Computed values

r²SCAN predicts that an O atom (bonded to 1 In and 2 Ga; 3.32 Å from the defect) at an O vacancy (charge 0; the missing O was bonded to 2 In and 1 Zn; nearest metals In at 1.7 Å, In at 2.0 Å, Zn at 2.6 Å, Ga at 3.4 Å and Ga at 3.7 Å) in amorphous InGaZnO4 (remark: not checked against measurements; a learned potential made the glass; with the core hole its sign may differ) has an initial-state O 1s binding-energy shift (relative to its element's mean in the defect-free film) of 0.22 eV and an initial-state O 1s binding-energy shift (relative to the same atom without the defect) of 0.09 eV.